Calculated properties

α-cristobalite SiO2(101) with 4.9 single silanols per nm², band of the O-H stretch of weakly hydrogen-bonded OH bonded to Si (the higher in wavenumber of 2 such; 2 modes per cell) at the reacting site before the step O-H* + Si(nPr)Cl3 → O-SiCl3* + C3H8, 1.6 nm² cell
functional: r2SCAN+rVV10
remark: such values missed their lab check in r2SCAN+rVV10; rough for a hydrogen-bonded group
anharmonic wavenumber (Morse estimate): 3582 cm-1